Computed values

Cs5Rb6NaO12 (Pmm2); DFT (PBEsol) (remark: doubtful: the cell and its end members may not have kept one structure); excess enthalpy over a mechanical mixture of Pmmn CsRbO2 and Pmmn RbNaO2 14.54 meV per atom
CsRb6Na5O12 (Pmm2); DFT (PBEsol) (remark: doubtful: the cell and its end members may not have kept one structure); excess enthalpy over a mechanical mixture of Pmmn CsRbO2 and Pmmn RbNaO2 20.55 meV per atom
CsRb3Na2O6 (Pmm2); DFT (PBEsol) (remark: doubtful: the cell and its end members may not have kept one structure); excess enthalpy over a mechanical mixture of Pmmn CsRbO2 and Pmmn RbNaO2 30.15 meV per atom